Computed values

We ran r²SCAN on SnHgRb2Se4 (I-42m) and found that its cell volume per atom is 31.2 Å^3/atom.
When CaNaAsO4 (Pnma) is calculated with HSE06, the calculated E_g is 5.71 eV.
When V7Li4O12 (C2/m) is calculated with r2SCAN+U, the volumetric mass density is 4.37 g/cc and the energy above the convex hull of competing phases is 22 meV atom⁻¹.
We ran r²SCAN on Ca2AgGa7 (P-4m2) and found that its signed spin polarisation of the current (majority +, minority −) is 0.00 %, its smallest principal value of the plasma frequency tensor is 2.37 eV, its largest principal plasma frequency is 5.59 eV, its bulk resistivity times mean free path, ρ_0λ is 19.8 10⁻¹⁶ Ω m², its best-axis ρλ product is 14.7 10⁻¹⁶ Ω m² and its ρλ along the worst axis is 64.2 10⁻¹⁶ Ω m².
We ran HSE06 on FeCu3Na4O8 (R-3m) and found that its Λ at κ_cum/κ_L = 0.5 (HSE06 phonon BTE, 300 K) is 32.2 nm, its proportion of heat-carrying phonon scattering due to 4-phonon interactions at 300 K (Peierls-Boltzmann equation, HSE06 hybrid functional) is 5.1 % and its HSE06 gain in phonon thermal conductivity at 300 K on removing isotope scattering is 0.72 %.
When ThSb (Fm-3m) is calculated with Meep, on r2SCAN+rVV10, the contrast of the reticle's dense line/space pattern is 90.2 % and the mask-induced best-focus difference between two pitches is 12.2 nm.
When Cd6GeO8 (Fm-3m) is calculated with Boltzmann equation in r2SCAN, the off-diagonal fraction κ_OD/κ_L at 300 K (BTE, r2SCAN) is 7.94 %, the κ_L anisotropy (max/min) at 300 K from the r²SCAN phonon BTE is 1.00, the minimum over directions of the r2SCAN lattice thermal conductivity (LTC) at 300 K is 4.98 W m⁻¹ K⁻¹, the r2SCAN BTE mode-averaged phonon linewidth normalized by frequency at 300 K is 3.72 % and the average lattice thermal conductivity at 300 K from the Boltzmann transport equation with r2SCAN is 4.98 W m⁻¹ K⁻¹.
When Ir7Gd3B2 (R-3m) is calculated with r²SCAN, the maximum magnetic moment on an individual atom is 7.11 μ_B, the magnetisation μ_0M is 1.31 T, the modulus of the electron spin polarization P(E_F) is 2 % and the ferromagnetic stabilization energy relative to the lowest competing magnetic order is 8 meV per magnetic atom.
We ran r2SCAN's bands with HSE06's correction to the gap (with spin-orbit coupling) on Sr3TaSb3O (Pnma) (temperature: 600, carriers: holes, doping: 19) and found that its calculated fundamental gap including spin–orbit effects is 1.29 eV.
When the (210) surface of Nb2CuAl3 (P4332) is calculated with r²SCAN, the surface formation energy is 2.41 J/m^2.
When the AuSc3O (112) surface (Imma) is calculated with r2SCAN+rVV10, the surface formation energy is 1.93 J/m^2.
When TiGeO4 (Cmmm) is calculated with r2SCANh (remark: without LO-TO splitting), the highest Γ-point phonon frequency is 846 cm⁻¹.
When Al2Ca3O6 (R3) (temperature: 300) is calculated with Boltzmann equation in the hybrid HSE06, the mean relative phonon linewidth at 300 K (HSE06) is 11.7 %.
We ran r²SCAN on AlZr2Si2 (Immm) and found that its E_f is -0.79 eV per atom.
We ran HSE06+D3 on GaHgSbTe (R3m) and found that its E_f is -0.18 eV per atom.
When Rh6BaB4 (P6/mmm) is calculated with r2SCAN, for the best-conducting or the mean polarisation (remark: above a zero of ε1 at 1.33 eV that is too damped to count), the lowest plasmon energy ħω_p (highest-conductivity or averaged polarization) is 15.03 eV.
We ran r2SCAN+rVV10, from the optical spectrum on Hf2ScN3 (P-3m1) and found that its free-carrier plasma frequency ω_p is 7.13 eV.
When MoLu2O6 (C2/c) is calculated with r2SCANh, of the electrons alone, at long wavelengths, the birefringence Δn is 0.078 and the n is 2.072.
We ran strained cells' stresses (r2SCAN) on BeZnTe2 (P-4m2) and found that its longitudinal elastic constant c_l (input to AMSET) is 97 GPa.
We ran r²SCAN on Co2MnLu2 (Immm) and found that its maximum magnetic moment on an individual atom is 3.55 μ_B, its magnetisation μ_0M is 0.00 T, its modulus of the electron spin polarization P(E_F) is 0.00 % and its ferromagnetic stabilization energy relative to the lowest competing magnetic order is -23 meV per magnetic atom.
We ran r²SCAN on Y3Ge3Si2 (P-62m) and found that its calculated E_g is 0.00 eV.
In experiments on Ca3Al2Si3O12 (Ia-3d), the formation enthalpy is -6638.3 kJ/mol (grossular, 298 K). When Ca3Al2Si3O12 (Ia-3d) is calculated with r²SCAN, the E_f is -3.31 eV per atom.
When SnGa2MgN4 (I-42m) is calculated with HSE06, the magnetic moment per atom is 0.00 μ_B/atom.
When HgMgO2 (R-3m) is calculated with HSEsol, the magnetic moment per atom is 0.00 μ_B/atom.
We ran r²SCAN on the BeHo6S5 (010) surface (C2/m) and found that its surface formation energy is 1.10 J/m^2.
We ran HSE06 on Sr3BaO4 (Pm-3m) (temperature: 300) and found that its HSE06 κ_ph(300 K) along the crystallographic c axis from the Peierls–Boltzmann equation is 3.79 W m⁻¹ K⁻¹.
When MgN6 (Fddd) is calculated with r²SCAN, the calculated Kane energy at the minimum direct band gap is 0.01 eV.
When the MnZnLa2O6 (0001) surface (R-3) is calculated with r²SCAN, the surface formation energy is 1.36 J/m^2.
We ran r²SCAN on Sc2AsSe (C2/m) (spin-orbit: if heavy) and found that its r2SCAN resistivity of a square wire of width 8 nm at 300 K, including any spin-orbit correction is 37.9 μΩ cm and its density × phonon-limited electrical resistivity at 300 K is 97.5 μΩ cm g/cm³.
We ran optB86b-vdW on 1T-PdTe2 and found that its magnetic moment per atom is 0.00 μ_B/atom.
When TiSc2O5 (Cmc2_1) is calculated with r2SCAN+rVV10, the shear modulus G is 71 GPa and the Young's modulus is 187 GPa.
We ran r²SCAN on AlB2-type NbB2 (P6/mmm) (spin-orbit: if heavy) and found that its electrical resistivity due to phonon scattering at 300 K in the direction of highest conductivity (r²SCAN plus any spin-orbit coupling correction) is 9.86 μΩ cm, its maximum-to-minimum directional resistivity ratio from r2SCAN with any spin-orbit coupling correction is 1.01, its phonon-limited resistivity at 77 K from the Ziman formula (r2SCAN, including any spin-orbit correction) is 0.95 μΩ cm, its temperature coefficient of the phonon-limited resistivity at 300 K is 0.437 % per K, its electron transport relaxation time τ_tr at 300 K (Drude model, r2SCAN, incl. any SOC correction) is 6.6 fs and its Drude plasma frequency from r2SCAN, SOC-corrected where applicable is 8.66 eV.